Calculated properties

compound, space group, case, theory, remark, result
GeSi₂O₆, C2, "aluminum substituting for silicon (AlSi), dopant: Al, 25%", PBE, -, net spin moment of the cell 1 μB; largest spin moment on one atom 0.155 μB
β-Mg₂P₂O₇, -, "germanium substituting for phosphorus (GeP), dopant: Ge, 25%", revPBE+D3, -, net spin moment of the cell 1 μB; largest spin moment on one atom 0.131 μB
SiSe2, Ibam, "Cl substituting for Se, 4.17% Cl", PBEsol, doubtful: the cell may not be fully relaxed, net spin moment of the cell 0.109 μB; largest spin moment on one atom 0.014 μB
NbW₂CrP₂, P4mm, "manganese substituting for niobium (MnNb), 1 of 4 replaced", r2SCAN, doubtful, net spin moment of the cell 2.466 μB